DFT results

| Compound | Symmetry | System | Method | Remark | E_a of Zr net-transport diffusivity (not tracer) at 300 °C, ∥ c [eV] | Base-10 logarithm of the net-transport diffusion coefficient of zirconium along [001], as distinct from its tracer value, in cm²/s at 100 °C | Base-10 logarithm of the net-transport diffusion coefficient of zirconium along [001], as distinct from its tracer value, in cm²/s at 300 °C | Base-10 logarithm of the net-transport diffusion coefficient of zirconium along [001], as distinct from its tracer value, in cm²/s at 400 °C |
|---|---|---|---|---|---|---|---|---|
| intermetallic Al3Zr | I4/mmm, No. 139 | 0.2 at% Zr above stoichiometry, D0_23 (tI16) polymorph | RPBE + transition-state theory with r2SCAN vibrations | the same calculation in r2SCAN missed its lab check on diffusion in compounds; may not be converged with the cell's size; a lower path may exist | 3.09 | -44.8 | -30.2 | -26.2 |